Computed values

| Formula | Space group | Case | Functional | Remark | Result | experiment |
|---|---|---|---|---|---|---|
| NbMoGeAs₃ | Cm | - | r2SCAN | - | formation energy -0.4 eV/atom | - |
| Sn3As3P | I213 | - | HSE06 | - | volume 27 Å³ per atom | - |
| half-Heusler YPdBi | - | - | r2SCAN | - | modulus of rigidity (G) 42 GPa; elastic modulus 108 GPa | - |
| ThSe | Fm3̄m | - | r2SCAN | - | mass per unit volume 9.84 g/cc; energy relative to competing phases 8 meV per atom; E_coh per atom 5.94 eV/atom; DOS at EF 0.72 per eV per atom | density 10.16 g/cm³ (NaCl type, X-ray density, X-ray diffraction) |
| ordered Ge₀.₅Si₀.₅As | R3m | - | r²SCAN+rVV10 | - | minimum directional electron effective mass 0.25 m_0; electron effective mass in the heaviest direction 0.38 m_0; energy separation to the next conduction band at the CBM 0.76 eV; minimum energy separation to the next conduction band for states near the CBM 0.59 eV; magnitude of the exchange splitting of the conduction band edge 0.00 eV; mh* along the lightest direction 0.11 m_0 | - |
| LaZn₂ | Imma | - | anisotropic Eliashberg theory in r²SCAN | - | anisotropic Eliashberg Tc (r2SCAN) 6.2 K | - |
| Ba₃ZnTe₂S₃(213̄0) surface | P6₃/m | - | r²SCAN+rVV10 | - | E_surf 0.5 J/m² | - |
| NaLi7Zn4Se4S4 | P3m1 | - | r2SCAN | - | volume 18 Å³ per atom | - |
| Ba₂AgReN₄ | P2₁/m | - | r2SCAN | - | formation energy -0.7 eV/atom | - |
| Ba₄GeSb₄ | P4̄3n | - | r²SCAN+rVV10 | - | modulus of rigidity (G) 19 GPa; elastic modulus 47 GPa | - |
| NaSbSe₂ | P3₁12 | - | r²SCAN+rVV10 | - | mass per unit volume 4.94 g/cc; energy relative to competing phases 18 meV per atom; E_coh per atom 3.07 eV/atom | NaSbSe2 (β, NaCl type, high-temperature modification, Fm-3m): density 4.68 g/cm³ (directly measured, not X-ray density) |
| FeF₄ | I4₁md | wavelength: 193 | HSE06 with independent particles | - | absorption coefficient α at λ = 193 nm from the HSE06 band structure 67.19 per μm; HSE06 high-frequency dielectric constant in the independent-particle approximation 2.94; Abbe number from the HSE06 band structure 18.1 | - |
| SnAs₂ | Pnma | temperature: 300 | Boltzmann equation in r²SCAN | - | lattice thermal conductivity (κxx + κyy + κzz)/3 at 300 K (r2SCAN, BTE) 8.32 W m-1 K-1; smallest principal value of the lattice thermal conductivity tensor at 300 K calculated with the r²SCAN functional 2.85 W m-1 K-1; lattice thermal conductivity anisotropy κ_max/κ_min at 300 K (r2SCAN) 6.3; mean relative phonon linewidth at 300 K (r2SCAN) 0.5 %; Wigner coherence term as a fraction of the total lattice thermal conductivity at 300 K (r2SCAN, Boltzmann transport) 0.68 % | - |
| BaCuGe | P6₃/mmc | spin-orbit: if heavy | anisotropic Eliashberg theory in r²SCAN | - | Tc (anisotropic Eliashberg, r2SCAN, any SOC correction included) 0.8 K | - |
| Ag₃SnGe₄P₆ | I4̄2m | - | r2SCAN | - | modulus of rigidity (G) 36 GPa; elastic modulus 93 GPa | - |
| AgPbF₃(001) surface | Pnma | - | r²SCAN+rVV10 | perhaps lowered by a distortion | E_surf 0.3 J/m² | - |